crystal, theory, energy difference ΔE with respect to the starting configuration [eV]
"ZrO2: monoclinic ZrO2 with 2 O, 1 Si and 1 H added, and 1 Zr removed, in charge state −1, structure 6381ce", PBEsol, 0.61
"Si: silicon with 3 As added and 4 Si removed, in charge state +1, structure 8278bc", PBEsol, -0.48
"AlN: AlN with 1 Sc and 2 H added, and 1 Al removed, in charge state +2, structure 2ff19e", PBEsol, 0.06
"HfO2: monoclinic HfO2 with 1 O and 1 H added, in charge state +1, structure 29adc7", PBEsol, 0.16
"Ru: the Ru(0001) surface with 3 C and 1 O added, structure 0656a5", r2SCAN, -0.56
"InP: InP with 3 P removed, in charge state +1, structure 78e4fb", PBEsol, 0.23
"MgO: MgO with 1 B, 1 O and 2 H added, and 2 Mg removed, in charge state −1, structure 49fc36", PBEsol, 0.68
"Al2O3: the α-Al2O3(0001) surface with 2 Cl and 2 H added, and 1 O removed, structure fd7359", PBEsol, -0.77
"Ge: germanium with 2 O and 1 Si added, structure c1a950", r2SCAN, -2.18
"Cu: the Cu(100) surface with 1 O and 1 H added, structure deb521", PBEsol, -0.19
"SiC: 4H-SiC with 4 C and 1 H added, structure 6e0325", PBEsol, -6.79
"BN: monolayer hexagonal BN with 2 O added, and 1 B and 2 N removed, structure 0eb589", PBEsol, 2.58